{"formula": "Na₂CoSnI₆", "sg": "R3", "xc": "MACE-MPA-0 (machine-learned potential)", "lowest optical phonon frequency at Γ (imaginary shown as negative) [cm⁻¹]": 33.78}